First-principles data

VRh2Pt (P4/mmm) was studied in HSEsol, where its mean Fermi velocity equals 4.561 10⁵ m/s.
Within WC, TiPtNiZn (I4̄m2, No. 119) is found to have a mean Fermi velocity of 1.649 10⁵ m/s.
LaCu (R3̄m, No. 166) was studied in r2SCAN meta-GGA (remark: doubtful), where its mean Fermi velocity equals 2.752 10⁵ m/s, its Drude plasma energy (mean over directions) equals 3.415 eV and its Drude plasma energy (in the basal plane) equals 3.738 eV.
Sc₂AuIn (P4/mmm, No. 123) (2 GPa) was studied in SCAN (remark: doubtful), where its mean Fermi velocity equals 4.244 10⁵ m/s.
SnAs₃ (Pmm2, No. 25) was studied in DFT-LDA (remark: doubtful), where its mean Fermi velocity equals 6.031 10⁵ m/s.
B2 iron monosilicide ((110) in-plane biaxial strain of +2%, no out-of-plane cell relaxation) was studied in DFT (PBEsol) (remark: doubtful), where its mean Fermi velocity equals 1.653 10⁵ m/s.
Within HSEsol, AgAuSn₂ (P4/mmm, No. 123) (remark: doubtful) is found to have a mean Fermi velocity of 10.57 10⁵ m/s.
Within SOGGA11, PtCuAl₂ (P6̄m2, No. 187) (remark: doubtful) is found to have a mean Fermi velocity of 6.867 10⁵ m/s.
Sc₂RuPt (P4/mmm, No. 123) was studied in r2SCAN meta-GGA (remark: doubtful), where its mean Fermi velocity equals 5.495 10⁵ m/s.
Within DFT (PBEsol), ZrTiPdIn (P4mm, No. 99) (remark: doubtful) is found to have a mean Fermi velocity of 2.782 10⁵ m/s.
ordered In₀.₇₅Ga₀.₂₅ (I4/mmm, No. 139) was studied in DFT-LDA (remark: doubtful), where its mean Fermi velocity equals 13.95 10⁵ m/s.
BaCuAs₂ (R3̄m, No. 166) was studied in DFT (PBEsol) (remark: doubtful), where its mean Fermi velocity equals 5.018 10⁵ m/s.
SrMgAu₂ (P4/mmm, No. 123) was studied in HSE06 hybrid DFT (remark: doubtful), where its mean Fermi velocity equals 8.403 10⁵ m/s.
Within HSE06 hybrid DFT, ZrGa₂Si (P4/mmm, No. 123) (constrained to the ZrGa₂Al lattice) (remark: doubtful) is found to have a mean Fermi velocity of 6.631 10⁵ m/s.
Nb₃Pd (Cmmm, No. 65) was studied in HSE06 hybrid DFT, where its mean Fermi velocity equals 5.148 10⁵ m/s.
Within LAK, AgInSn₂ (Pmm2, No. 25) is found to have a mean Fermi velocity of 9.704 10⁵ m/s.
Pd2InAl (P4/mmm) was studied in HSE06 hybrid DFT (remark: doubtful), where its mean Fermi velocity equals 9.880 10⁵ m/s.
Within HSE12, ordered W₀.₅Mo₀.₅Rh (Cmmm, No. 65) (remark: doubtful) is found to have a mean Fermi velocity of 7.760 10⁵ m/s.
NbAu (Pmma, No. 51) (constrained to the NbPt lattice) was studied in DFT-LDA (remark: doubtful), where its mean Fermi velocity equals 4.363 10⁵ m/s.
LaInZnSn (Pmmm, No. 47) was studied in r2SCAN meta-GGA (remark: doubtful), where its mean Fermi velocity equals 6.486 10⁵ m/s.
ordered IrIn₀.₅Ga₀.₅ (P4/mmm, No. 123) was studied in LDA (VWN) (remark: doubtful), where its mean Fermi velocity equals 7.645 10⁵ m/s.
Within DFT (PBEsol), L1₂-ordered Pd₃Ag (remark: doubtful) is found to have a mean Fermi velocity of 3.127 10⁵ m/s.
SrNi₂Cd (R3̄m, No. 166) was studied in r2SCAN meta-GGA (remark: doubtful), where its mean Fermi velocity equals 4.848 10⁵ m/s.
α-ditantalum carbide was studied in rSCAN (remark: doubtful), where its mean Fermi velocity equals 4.509 10⁵ m/s.
Within AM05, Zr2ReRh (P4/mmm) (on the lattice of Zr2FeRh) (remark: doubtful) is found to have a mean Fermi velocity of 4.654 10⁵ m/s.
ZrIr₂Li (P4/mmm, No. 123) was studied in vdW-DF2 (remark: doubtful), where its mean Fermi velocity equals 4.108 10⁵ m/s.
Within DFT (PBEsol), Al2PSb (R-3m) (remark: doubtful) is found to have a mean Fermi velocity of 8.693 10⁵ m/s.
Ga₂SbSe (P4/mmm, No. 123) was studied in MS-B86bl (remark: doubtful), where its mean Fermi velocity equals 9.381 10⁵ m/s.
ordered Si₀.₇₅Sn₀.₂₅ (Pm3̄m, No. 221) was studied in rev-vdW-DF2, where its mean Fermi velocity equals 9.857 10⁵ m/s.
Cu₂In (R3m, No. 160) (constrained to the Ag₂In lattice) was studied in BEEF-vdW (remark: doubtful), where its mean Fermi velocity equals 9.227 10⁵ m/s.
Pd₂PtSn (P4/mmm, No. 123) ((001) plane strained biaxially by -1.5%) was studied in DFT (PBEsol), where its mean Fermi velocity equals 2.522 10⁵ m/s, its energy relative to the unstrained cell equals 6.189 meV/atom and its mean in-plane stress, positive in tension equals -4.218 GPa.
L12 VPt₃ (under uniaxial strain of +1% in the [111] direction) was studied in DFT (PBEsol) (remark: doubtful), where its mean Fermi velocity equals 2.482 10⁵ m/s.